Formula	System	Method	Remark	Vertical optical emission energy, conduction band to defect, charge +1 before capture [eV]
m-HfO₂	Fe_Hf defect, μ_tot(q = +1) = 5 μB, μ_tot(q = 0) = 4 μB	DD-r²SCAN	the spin is unsure; a lower electronic state was found; such values missed their lab check	4.07